DFT results

## bcc Mo(111)/tetragonal SrMoO4(001) contact
r2SCAN+rVV10 with HSE06 band edges results
remark: this method failed a lab check: a barrier's change between two metals on one substrate
electron barrier: 0.580 eV
hole barrier: 4.60 eV

## bcc Mo(110)/cubic BN(110) contact
r2SCAN+rVV10 with HSE06 band edges results
remark: this method failed a lab check: a barrier's change between two metals on one substrate
electron barrier: 3.00 eV
hole barrier: 2.80 eV

## hexagonal ScB2(10-11)/cubic CaO(100) contact
r2SCAN+rVV10 with HSE06 band edges results
remark: this method failed a lab check: a barrier's change between two metals on one substrate
electron barrier: 1.97 eV
hole barrier: 3.34 eV

## fcc Au(111)/tetragonal XeIF7(112) contact
r2SCAN+rVV10 with HSE06 band edges results
remark: this method failed a lab check: a barrier's change between two metals on one substrate
electron barrier: 0.881 eV
hole barrier: 3.81 eV

## Rh(111) on AlF3(01−12) (rhombohedral trifluoride structure)
r2SCAN+rVV10 with HSE06 band edges results
electron barrier: 2.25 eV

## hexagonal YGa2(0001)/cubic InAs(111)A contact
r2SCAN+rVV10 with HSE06 band edges results
remark: this method failed a lab check: a barrier's change between two metals on one substrate
electron barrier: -0.480 eV
hole barrier: 0.771 eV

## α-Ta(110)/monoclinic Zn2V2O7(110) contact
r2SCAN+rVV10 with HSE06 band edges results
remark: this method failed a lab check: a barrier's change between two metals on one substrate
electron barrier: 0.277 eV
hole barrier: 3.18 eV

## hexagonal Zr(10-11)/orthorhombic As2SO6(001) contact
r2SCAN+rVV10 with HSE06 band edges results
remark: this method failed a lab check: a barrier's change between two metals on one substrate
electron barrier: 1.94 eV
hole barrier: 3.78 eV

## Pm-3m NiAl(110) on Cmcm CaPtO3(010)
r2SCAN+rVV10 with HSE06 band edges results
remark: this method failed a lab check: a barrier's change between two metals on one substrate
electron barrier: 0.686 eV
hole barrier: 2.42 eV

## hexagonal Pd2Si(11-21)/perovskite GdScO3(110) contact
r2SCAN+rVV10 with HSE06 band edges results
remark: this method failed a lab check: a barrier's change between two metals on one substrate; 4f levels left out
electron barrier: 3.09 eV
hole barrier: 3.19 eV

## I4/mcm Mo5Ge3(100) on Pnma Sr2Si(100), fit 2
r2SCAN+rVV10 with HSE06 band edges results
remark: this method failed a lab check: a barrier's change between two metals on one substrate
electron barrier: 0.488 eV
hole barrier: 0.304 eV

## rock-salt PaN(100)/cubic BAs(110) contact
r2SCAN+rVV10 with HSE06 band edges results
remark: this method failed a lab check: a barrier's change between two metals on one substrate
electron barrier: 1.56 eV
hole barrier: 0.193 eV